crystal  case  functional  remark  average Born effective charge of O along the a axis [e]  average Born effective charge of O along the b axis [e]  average c-axis Born charge of oxygen [e]
8-formula-unit perovskite SrHfO₃ cell containing 1 In and 1 Nb in place of Hf atoms  minimum-energy configuration among those sampled, fully optimized, P-1 symmetry, a ≤ b ≤ c in pseudocubic notation  PBEsol on r²SCAN+rVV10 geometries  not checked against measurements  -2.72  -2.74  -2.71
TiO₂ (anatase, 8 f.u.) with 2 of the Ti sites occupied by Er and 1 of the O sites vacant  relaxed to zero stress, lowest-energy configuration sampled, SG P1, axes as in ideal anatase, a ≤ b  DFT-PBEsol  not checked against measurements; the anatase cell is probably only metastable  -2.60  -2.51  -2.60
perovskite SrHfO3 with 1 Mg for Hf and 1 W for Hf in 8 formula units  lowest arrangement found, stress-free, space group P-1, pseudocubic axes a ≤ b ≤ c  PBEsol on r²SCAN+rVV10 geometries  not checked against measurements  -2.70  -2.71  -2.66
perovskite SrTiO₃ with 2 Sr replaced by Nd and 2 Ti by Al in a supercell of 8 formula units  solid solution modeled by a single SQS, zero applied stress, Cm space group, a ≤ b ≤ c in pseudocubic notation  PBEsol on r²SCAN+rVV10 geometries  not checked against measurements  -2.97  -2.94  -2.94
2 Sc_Mg + 1 V_Mg in 16-formula-unit rock-salt MgO  lowest arrangement found, stress-free, space group Fmm2, pseudocubic axes a ≤ b ≤ c  PBEsol on r²SCAN+rVV10 geometries  not checked against measurements  -2.07  -2.07  -2.06